Simulation summary

Bi2Sb2S3Te3, sheet | PBE (remark: doubtful) | ionization energy 6.1 eV
HfO₂ (hafnia) in P4₂/nmc, no. 137, (100) face, 7.1 Å film | HSE06@PBE | ionization energy 7.0 eV
HfTiS₂Se₂ in P2/m, no. 10, freestanding sheet, 2 layers | r²SCAN+D3(BJ) | ionization energy 5.9 eV
wurtzite GaAs in P63mc, (10-10) surface, 10.5 Å film | PBE0@PBE | ionization energy 5.6 eV; vs experiment: GaAs (F-43m): ionisation energy 5.56 eV